First-principles data

crystal	case	functional	remark	result
hydroxylated m-HfO$_{2}$($\bar{1}$11) slab, 2.3 OH nm⁻² terminal and 2.3 OH nm⁻² bridging, after exchanging 4.6 OH per nm² for F	one impact of a neutral 25 eV Ar atom, polar angle 0°, aim 0.1 Å from highest Hf, trajectory clearing F at 0.6 Å above the top by 1.88 Å and Hf at 0.4 Å below the top by 0.10 Å, T$_{slab}$ = 0 K, depth origin at the host's highest atom, positive downward	r2SCAN molecular dynamics	the total energy wasn't well conserved; one trajectory, not a mean	ΔPE at 39.4 fs 2.90 eV; ΔPE at 48.5 fs 3.18 eV; ΔPE at 57.4 fs 4.16 eV; ΔPE at 66.3 fs 5.01 eV; ΔPE at 108.6 fs 9.66 eV; ΔPE at 360.6 fs 6.17 eV
structurally reorganized variant of NH$_{2}$- and NH-bearing amorphous Si$_{3}$N$_{4}$	one impact of a neutral 25 eV H atom, normally incident, aim offset 0.1 Å from the highest Si atom, line passing H (0.7 Å above the top) at 0.60 Å and N (at the top) at 0.66 Å, slab 0 K, depth origin at the host's highest atom, increasing downward, negative above	r2SCAN molecular dynamics	one trajectory, not a mean; a learned potential made the glass	ΔPE at 0.1 fs -0.01 eV; ΔPE at 1 fs -0.01 eV; ΔPE at 2 fs 0.06 eV; ΔPE at 2.9 fs 0.67 eV; ΔPE at 3.8 fs 3.46 eV; ΔPE at 4.8 fs 4.88 eV
self-supported h-BN sheet one atomic layer thick	one impact of a neutral 5 eV H atom, 0° incidence (along the surface normal), flight line 0.71 Å from B and 0.73 Å from N in the top plane, slab temperature 0 K, depth = distance below the highest host atom, negative if above	r2SCAN molecular dynamics	one trajectory, not a mean	ΔPE at 14.2 fs 1.09 eV; ΔPE at 16.7 fs 1.07 eV; ΔPE at 19.1 fs 0.96 eV; ΔPE at 60.9 fs 0.88 eV
clean Si(100)-p(2×2) buckled-dimer surface after addition of 10.2 Br atoms per nm²	recoil ejection of Br from the surface, 3.014 eV primary knock-on atom Br in the topmost position, 1 Br–Si bond to the slab, directed along the normal toward vacuum, 1.18 nm² cell, 0 K, one simulation	r2SCAN molecular dynamics	-	ΔPE at 375.07 fs 2.43 eV
amorphous SiO$_{2}$ grafted with 4.1 Si-CH$_{3}$ per nm²	recoil ejection of Si from the surface, outward normal impulse on the silicon atom, bound to the surface via 4 oxygen neighbors and recessed 5.60 Å from the highest atom, recoil energy 28.22 eV, one trajectory in a 1.45 nm² cell at 0 K	r2SCAN molecular dynamics	a learned potential made the glass	ΔPE at 38.49 fs 20.20 eV; ΔPE at 47.49 fs 21.57 eV; ΔPE at 57.99 fs 22.79 eV; ΔPE at 71.49 fs 23.83 eV; ΔPE at 86.49 fs 24.32 eV; ΔPE at 101.49 fs 23.93 eV
bare Ru(0001)	one impact of a neutral 5 eV H atom, incident along the normal, on a line that passes 0.77 Å from Ru at the top and 1.30 Å from Ru 2.0 Å below the top, slab at 0 K, depths below the host's highest atom, negative above it	r2SCAN molecular dynamics	one trajectory, not a mean; leaves out the loss to the electrons, which may be larger	ΔPE at 11.6 fs -2.11 eV; ΔPE at 15 fs -1.92 eV; ΔPE at 18.4 fs -2.27 eV; ΔPE at 24.1 fs -0.38 eV; ΔPE at 28.1 fs -0.11 eV; ΔPE at 69.4 fs 0.10 eV
bare Mo(110) surface	one impact of a neutral 50 eV Ar atom, projectile launched 75° from the normal, aimed to miss one top-layer molybdenum atom by 1.83 Å and another by 1.43 Å, 0 K substrate, depths taken from the highest host atom, negative above it	r2SCAN molecular dynamics	one trajectory, not a mean	ΔPE at 153.8 fs 0.78 eV; ΔPE at 199 fs 0.38 eV
bare Cu(100) surface	one impact of a neutral 50 eV Ar atom, perpendicular impact on a slab at 0 K, lateral offsets of 0.95 and 1.75 Å from two uppermost Cu atoms, depth positive below the highest host atom and negative above	r2SCAN molecular dynamics	one trajectory, not a mean	ΔPE at 22.8 fs 19.03 eV; ΔPE at 29.3 fs 13.85 eV; ΔPE at 103.9 fs 25.17 eV; ΔPE at 185.5 fs 20.66 eV; ΔPE at 242.4 fs 19.25 eV; ΔPE at 327.8 fs 16.04 eV
pristine (110) facet of In$_{0.5}$Ga$_{0.5}$As	recoil ejection of In from the surface, 6.46 eV recoil of an In lying 0.71 Å below the topmost atom (3 In-As bonds to the surface) at 25° to the outward normal, random open azimuth, 1.46 nm² supercell, 0 K, one trajectory	r2SCAN molecular dynamics	-	ΔPE at 160.41 fs 3.90 eV; ΔPE at 194.37 fs 4.27 eV; ΔPE at 231.06 fs 4.35 eV; ΔPE at 269.48 fs 4.32 eV
reconstructed β-Ga$_{2}$O$_{3}$(010) without any termination	recoil ejection of Ga from the surface, 20.55 eV recoil of an Ga lying 0.29 Å below the topmost atom (4 Ga-O bonds to the surface) at 50° to the outward normal, random open azimuth, 1.37 nm² supercell, 0 K, one trajectory	r2SCAN molecular dynamics	-	ΔPE at 11.1 fs 3.10 eV; ΔPE at 23.45 fs 5.40 eV; ΔPE at 35.25 fs 6.92 eV; ΔPE at 49.18 fs 7.84 eV; ΔPE at 65.44 fs 8.44 eV; ΔPE at 80.62 fs 9.22 eV
pristine W(110) after an uptake of 7.1 H atoms nm⁻²	recoil ejection of H from the surface, one trajectory with 3.254 eV imparted along the outward normal to the topmost atom, H, held to the surface by 3 H-W bonds, 0.85 nm² surface cell at 0 K	r2SCAN molecular dynamics	-	ΔPE at 2.22 fs 0.56 eV; ΔPE at 4.83 fs 1.62 eV; ΔPE at 8.44 fs 2.53 eV; ΔPE at 12.9 fs 2.87 eV; ΔPE at 20.33 fs 3.04 eV
initially bare TiN(100), after 2.8 exchanges per nm² of N for 3 Cl	one impact of a neutral 25 eV Ar atom, incident along the normal, aimed at a point 0.1 Å from the highest Ti atom, on a line that passes 0.10 Å from Ti at the top and 0.09 Å from N 1.9 Å below the top, slab at 0 K, depths below the host's highest atom, negative above it	r2SCAN molecular dynamics	one trajectory, not a mean	ΔPE at 48.5 fs 14.12 eV; ΔPE at 64.8 fs 13.47 eV; ΔPE at 81.5 fs 13.67 eV; ΔPE at 98.2 fs 10.49 eV; ΔPE at 115.1 fs 11.16 eV; ΔPE at 131.9 fs 10.10 eV
AlN(10$\bar{1}$0) slab whose top Al atoms each carry one F and whose top N atoms each carry one H	recoil ejection of F from the surface, 7.99 eV primary knock-on atom F in the topmost position, 1 F–Al bond to the slab, directed along the normal toward vacuum, 0.93 nm² cell, 0 K, one simulation	r2SCAN molecular dynamics	-	ΔPE at 6.2 fs 1.57 eV; ΔPE at 13.44 fs 3.45 eV; ΔPE at 20.64 fs 4.71 eV; ΔPE at 31.14 fs 5.88 eV; ΔPE at 44.64 fs 6.59 eV; ΔPE at 59.64 fs 6.86 eV
Si$_{0.5}$Ge$_{0.5}$(100)-p(2×2) (clean, buckled dimers)	one impact of a neutral 15 eV Ar atom, normal impact, in-plane distance from the aim point 0.80 Å for outermost-layer Ge and 1.81 Å for Ge at depth 1.5 Å, sample at 0 K, depths referenced to the topmost host atom, negative outward	r2SCAN molecular dynamics	one trajectory, not a mean	ΔPE at 246.9 fs 6.35 eV; ΔPE at 540.9 fs 5.17 eV
initially bare Al(111), then modified (added F: 29.0 per nm²)	recoil ejection of F from the surface, kick along the outward normal to the F atom, which has 2 F-Al bonds to the surface and is outermost, 0.83 nm² cell at 0 K, one trajectory after a recoil of 10.41 eV	r2SCAN molecular dynamics	the fragment may still share charge with the slab where its flight was stopped	ΔPE at 5.35 fs 1.32 eV; ΔPE at 11.3 fs 3.43 eV; ΔPE at 16.98 fs 4.84 eV; ΔPE at 24.87 fs 6.00 eV; ΔPE at 34.03 fs 6.72 eV; ΔPE at 42.61 fs 7.07 eV
MoS$_{2}$ monolayer with 2.9 added Cl atoms/nm²	recoil ejection of Cl from the surface, outward normal impulse on the chlorine atom, bound to the surface via 2 molybdenum neighbors and recessed 4.29 Å from the highest atom, recoil energy 4.789 eV, one trajectory in a 1.40 nm² cell at 0 K	r2SCAN molecular dynamics	-	ΔPE at 125.3 fs 3.61 eV; ΔPE at 159.27 fs 3.75 eV; ΔPE at 193.25 fs 3.70 eV; ΔPE at 227.22 fs 3.74 eV; ΔPE at 265.44 fs 3.85 eV; ΔPE at 307.9 fs 3.94 eV